Computed values

(010)-oriented HgZn5Te6 surface (#8), 13.0 Å thick layer; PBEsol+D3 (remark: doubtful: it includes the strain energy of another functional's geometry); E_surf: 0.50 J m⁻²
(110)-oriented CsCl-type NiAl surface, 10.2 Å thick layer; LDA (remark: doubtful: it includes the strain energy of another functional's geometry); E_surf: 2.00 J m⁻²
(100)-oriented t-ZrO2 surface, 10.8 Å thick layer; LAK (remark: doubtful: it includes the strain energy of another functional's geometry); E_surf: 1.31 J m⁻² [measured: ZrO2 (tetragonal, P42/nmc): mean surface energy = 0.9 J/m² (powder, nanostructure, surface enthalpy, nanocrystalline, area from XRD crystallite size, oxide melt solution calorimetry)]
zircon (ZrSiO4), (110) slab, 4.7 Å thick layer; GGA-PBE; E_surf: 1.11 J m⁻²